First-principles data

low-density a-InGaZnO₄ (ρ = 5.24 g/cm³), O atom (neighbours In at 2.10 Å (which has 4 O), In at 2.11 Å (6 O), In at 2.15 Å (5 O); 3.28 Å from the defect) at an O vacancy (charge +1; the missing O was bonded to 1 In and 2 Zn; nearest metals Zn at 1.7 Å, In at 2.2 Å, Zn at 2.3 Å, Zn at 3.7 Å and In at 4.0 Å); r²SCAN (remark: not checked against measurements; a learned potential made the glass; this form is never the stable one in HSE06); isotropic ¹⁷O hyperfine coupling: -68.0 MHz; principal ¹⁷O hyperfine value (smallest in size): -51.0 MHz; principal ¹⁷O hyperfine value (middle in size): -52.0 MHz; principal ¹⁷O hyperfine value (largest in size): -102 MHz